At the HSEsol level, Sc₆PtSeS (#174) shows a computed bandgap energy of 0.00 eV.
According to rSCAN, HfGeO4 (I41/amd) (remark: doubtful: it includes the strain energy of another functional's geometry) has a formation enthalpy of -2.90 eV/atom.
According to DFT (PBEsol), neutral Ga_Ru (14-fold site) in Zr₃Ru₄Ga (#166) (32-atom supercell, elemental reference states) has a defect formation energy of 0.35 eV.
At the r2SCAN+rVV10 level, 2H-NbS2 (P63/mmc) shows an average DOS within approximately ±0.4 eV of the Fermi level of 0.691 states/eV per atom.
According to PBEsol+SOC, the (0001) facet of MnPt₂Al₄ (#166) (13.5 Å thin film) has a surface energy of 1.59 J m⁻².
At the r2SCAN meta-GGA level, the (010) facet of MnCoB₂ (#26) (4.0 Å thin film) shows a surface energy of 2.21 J m⁻².
At the SevenNet-0 (machine-learned potential) level, Nb₂Au₃ (#139) shows a formation enthalpy of -0.16 eV/atom.
At the HSE06 hybrid DFT level, neutral V_Nb (8-fold site) in Ti₄Nb₃Pd (#47) (cell size N_atoms = 32) shows an average DOS within approximately ±0.4 eV of the Fermi level of 0.985 states/eV per atom.